DFT results

monoclinic Mn2Fe(PO4)3 (C2/c) was studied in r²SCAN+U, where its average volume per atom equals 11.9 Å³ per atom. Within r2SCAN meta-GGA, monoclinic Mg2AgGaAl (P2_1/m) is found to have an average volume per atom of 18.9 Å³ per atom. orthorhombic Y2ZnTe (Cmcm) was studied in r²SCAN+rVV10, where its average volume per atom equals 26.3 Å³ per atom. Within r2SCAN meta-GGA, orthorhombic CaCuPuSe3 (Cmcm) is found to have an average volume per atom of 24.2 Å³ per atom. Within r2SCAN meta-GGA, tetragonal CsAg2Ca2F7 (I4/mmm) is found to have an average volume per atom of 17.5 Å³ per atom. VWB2 (Pmc21) was studied in r2SCAN meta-GGA, where its average volume per atom equals 9.7 Å³ per atom. Within r²SCAN+rVV10, monoclinic La6GeSi2Br3 (C2/m) is found to have an average volume per atom of 30.2 Å³ per atom. CdCr2PaO8 (I-4m2) was studied in r²SCAN+U, where its average volume per atom equals 13.2 Å³ per atom. tetragonal Au6InSb (P4/mmm) was studied in r2SCAN meta-GGA, where its average volume per atom equals 19.0 Å³ per atom. Within r2SCAN meta-GGA, La2NiPd3Sn4 (P-4m2) is found to have an average volume per atom of 22.3 Å³ per atom. monoclinic C11H10Br2N4 (C2/c) was studied in r²SCAN+rVV10, where its average volume per atom equals 11.1 Å³ per atom. Within r²SCAN+rVV10, Ba4PtAu (C2/c) is found to have an average volume per atom of 45.8 Å³ per atom.